A Te-on-O substitution (Te_{O}) in monoclinic ZrO2 (charge +1, spin 1/2, on the O site with 3 Zr at a mean 2.09 Å, about C1 symmetry, nucleus: O with 3 Zr at 2.07 to 2.22 Å, 3.03 Å from the atom with the most spin) was studied in HSE06 hybrid DFT (remark: this charge is never the stable one), where its local p-channel spin population (PAW-sphere projection) equals 0.012 electrons.
Within HSE06 hybrid DFT, Lu on Hf's site in HfO2 (Pca21) (charge +1, spin 1, about C1 symmetry, nucleus: O with 3 Hf at 2.07 to 2.17 Å, 2.73 Å from the atom with the most spin) (remark: a lower, rearranged state exists; the electron may be partly the host's own) is found to have a local p-channel spin population (PAW-sphere projection) of 0.041 electrons.